| formula | system | method | remark | Bader charge on the attacked Ta atom [e] | leaving N Bader charge [e] | Bader charge on the N atom of the molecule [e] | Bader charge of the transferred hydrogen [e] |
|---|---|---|---|---|---|---|---|
| amorphous Ta3N5 | reaction Ta-N + NH3 → Ta-NH2 + H-N of one molecule with one Ta-N bond, at one 1.97 Å bond picked for a low transition state, with the attacked Ta bonded to 5 N, and the leaving N to 3 Ta at angles of 100° and 135° to the bond, with the molecule beside it, before it reacts | r2SCAN+rVV10 | a learned potential made the glass; other bonds change too | 2.56 | -1.52 | -1.30 | 0.45 |